post-perovskite CaPtO<sub>3</sub>, (130) slab, outermost layer CaO, subsurface 2 O / DFT (r2SCAN) / Ca surface-atom displacement along the outward normal, referenced to the slab center: -0.06 Å / O surface-atom displacement along the outward normal, referenced to the slab center: 0.04 Å
sodium indium oxide NaInO<sub>2</sub> (R-3m), (10-14) slab, outermost layer O, subsurface NaIn / DFT (r2SCAN) / E<sub>surf</sub>: 0.79 J/m^2